DFT results

[rev-vdW-DF2] the reaction Ti(N(CH3)2)3(Cp)* + H* → Ti(N(CH3)2)3* + CpH* on Si-terminated C54-TiSi2(111) (remark: this method missed its lab check; the saddle is only one stage's, and another may be higher; DFT didn't follow the whole path): barrier height from the separately adsorbed reactants = 1.98 eV
[PBEsol on HSE06 geometries] polar orthorhombic HfO₂ in Pca2₁, Si(Hf), defect charge -1, electron spin 1/2, point symmetry ~C1 (remark: the electron may be partly the host's own): total spin population on the Hf atoms = 0.08 electrons, total spin population on the O atoms = 0.37 electrons, total spin population on the Si atoms = 0.55 electrons
[rev-vdW-DF2] the reaction NH2NH* → NHNH* + H* on Rh(111) precovered with 11.9 F per nm², 1.01 nm² cell (remark: the barrier may be too high, as the path starts above the reactants' lowest state): N–H distance in the transition state, breaking bond = 1.57 Å, ν‡ (magnitude of the imaginary frequency, fixed slab) = 910 cm-1, transition-state net Bader charge of the adsorbate = 0.12 e, E_ZPE(TS) − E_ZPE(IS) = -0.21 eV
[HSE06 on r2SCAN geometries] InGaZnO₄ with an amorphous structure, O atom (bonded to 3 In and 1 Zn; 3.75 Å from the defect) at interstitial H (charge -1; as a hydroxyl; nearest metals Zn at 2.5 Å, Ga at 2.7 Å, Zn at 2.7 Å, In at 2.8 Å and Zn at 2.8 Å) (remark: such values missed their lab check; a learned potential made the glass; metals trap two of the electrons, and in HSE06 such forms are almost never as stable as charge +1; includes a lasting rearrangement of the glass; the sign means little, as η is near 1): ¹⁷O QCC (C_Q) = -4.08 MHz
[r2SCAN+rVV10] bare TiN(100) surface, reaction Mo(PhEt)2 → C16H19Mo* + H* (by C-H scission, on the surface's metal atoms; Mo(PhEt)2 = bis(ethylbenzene)molybdenum) at a full inhibitor layer of trimethoxy(propyl)silane (bound by Si(nPr)(OMe)3 → SiC5H13O2* + CH3O*; 1.7 per nm²), 1.78 nm² supercell (remark: an unconfirmed saddle): Bader charge of the reacting C atom at the transition state = -0.27 e, Bader charge of the reacting H atom at the transition state = -0.23 e
[ωB97M-V//ωB97X-D3(BJ)] gas-phase dissociative electron attachment e⁻ + ZnCl2(SMe2) → ZnCl(SMe2)⁻ (as loosely held pieces) + Cl (remark: not checked against measurements): thermodynamic threshold (T = 0 K) = 2.68 eV
[B2GP-PLYP-D3(BJ)//ωB97X-D3(BJ)] gas-phase dissociative ionization e⁻ + SiMeCl → SiCl + CH3⁺ + 2 e⁻ (remark: not checked against measurements): thermodynamic threshold (T = 0 K) = 12.81 eV
[DFT (PBEsol)] wurtzite AlN doped with Ca on 6.25% of cation sites and charge-compensated by vacancies on 2.08% of the N sites, zero pressure, one Al₄₅Ca₃N₄₇ SQS: longitudinal acoustic velocity along c (open circuit) = 9.94 km s⁻¹
[scalar-relativistic LDA] beryllium–tungsten neutral-atom pair in isolation, lowest state found, head-on (180° c.m. scattering), c.m. energies (remark: not checked against measurements): r_min(E = 300 eV) = 0.577 Å, r_min(E = 1000 eV) = 0.3858 Å, r_min(E = 3000 eV) = 0.247 Å
[r2SCAN+rVV10] pristine Cu(111), reaction RuO4 → RuO4* (between the inhibitors) at a full inhibitor layer of butanoic acid (bound by nPrCOOH → C4H7O2* + ½ H2; 6.1 per nm²), 1.48 nm² supercell (remark: not checked against measurements; the inhibitors move aside, over an unknown barrier): E(adsorbed products) − E(separated reactants) = -2.20 eV
[r2SCAN + Boltzmann transport] C14 Ru₂Sc (remark: this method missed its lab check; the mean free path is too short for Boltzmann transport to be reliable): phonon-limited electron mean free path at 295 K along the a axis, calculated as ρλ divided by the phonon-limited resistivity = 1.83 nm, electron mean free path λ along c at 295 K, from the ρλ product and the phonon-limited resistivity = 1.47 nm, λe along a (current-weighted, T = 295 K) = 2.26 nm, current-weighted average electronic mean free path in the c direction at 295 K = 1.68 nm
[r2SCAN meta-GGA] amorphous indium-gallium oxide (2:1 In:Ga), In atom (neighbours O at 2.06, 2.10, 2.12 and 2.15 Å; H at 1.88 Å; nearest metal Ga at 3.18 Å; 1.88 Å from the defect) at interstitial H (charge -1; as H on metal; nearest metals In at 1.9 Å, In at 1.9 Å, In at 2.8 Å, In at 3.0 Å and In at 3.3 Å) (remark: not checked against measurements; a learned potential made the glass; usually not the lowest form at this charge; includes a lasting rearrangement of the glass; without the cell's charged background, about 0.2 eV higher per unit of positive charge; with the core hole its sign may differ): In 1s binding energy shift in the initial-state approximation, relative to the In mean in the pristine film = -0.01 eV, initial-state In 1s core-level shift (CLS) from the same atom's binding energy in the pristine structure = -0.31 eV
[ωB97M-V//r2SCAN+rVV10] fluorinated (010)-oriented beta-phase Ga₂O₃, fluorine areal density 11.6×10¹⁴ cm⁻², ligand transfer F* + Al(CH3)3 → CH3* + AlF(CH3)2, which hands CH3 to a top Ga atom (originally bonded to 3 F and 2 O; already with 1 CH3 in place of as many F), 1.37 nm² surface cell (remark: not checked against measurements; the surface is metastable, as it has a lower form): reaction energy at infinite separation of both reactants and products = 0.51 eV, energy of reaction from isolated reactants to desorbed products, with the surface in its most stable structure found = 0.31 eV
[HSE06 on r2SCAN geometries (VASP)] cubic GaP in F4̄3m, Tl substituting for Ga at the (111) coherent twin boundary, rotation-type twin, net charge 0, vs. the equivalent bulk site (remark: not checked against measurements): segregation energy E_seg (negative if favourable) in locally hexagonal stacking, 1.2 Å from the fault centre on the anion-face side = -0.033 eV, E_seg (cubic stacking, 2.0 Å from the fault midplane toward the cation face) = -0.003 eV
[PBEsol ΔSCF on r2SCAN+rVV10 geometries] clean β-Si₃N₄(0001) slab, Si atom (bonded to 3 C and N) of intact adsorbed SiMe3(NMe2), areal coverage of 0.67 per square nanometer (remark: not checked against measurements; the surface is metastable, as it has a lower form; at best metastable, as a reacted form is lower): Si 2p3/2 core-electron binding energy shift (ΔCEBE) from Si attached to N and 3 C in an isolated Me3SiNMe2 molecule = 1.11 eV
[HSE06 hybrid DFT] monoclinic As₃W₂ in C2/m, r²SCAN geometry, b < c < a setting: vF (Fermi-surface average) = 4.25 ×10⁵ m/s